Computed values

At the HSE06 ΔSCF level, an Al atom (bonded to 3 O at 1.80 Å; 1.8 Å from the defect's centre; 2.2 Å into the amorphous Al2O3 from the interface) at an O vacancy (charge +1; spin moment 1 μB; 2.6 Å into the amorphous Al2O3 from the interface) in a stack of a-Al2O3 on a-SiO2 (remark: atoms' shifts narrowly missed their lab check; one small model of the interface; the mean of any spin-split line; the frozen core made Al's shifts 12% off in test molecules; not converged with the cell's size) shows a core-level Al 2p binding-energy shift (relative to the mean line inside the amorphous Al2O3 without the defect) of 0.20 eV.